DFT results

At the RPBE on r²SCAN geometries level, Au impurity in cubic ScAl (No. 221) (chemical potentials bounded by the elemental phases or spontaneous vacancy formation, competing compounds not considered) (remark: the same calculation in r2SCAN missed its lab check; this route is in doubt) shows an activation energy for Sc-vacancy-mediated diffusion at equilibrium under Sc-rich conditions, referenced to the most stable site of 3.59 eV, a Q (V_Al mechanism, equilibrium, Sc-rich, from the most stable site) of 2.65 eV, a Q (V_Sc mechanism, equilibrium, Al-rich, from the most stable site) of 1.14 eV and an activation energy for Al-vacancy-mediated diffusion at equilibrium under Al-rich conditions, referenced to the most stable site of 3.66 eV.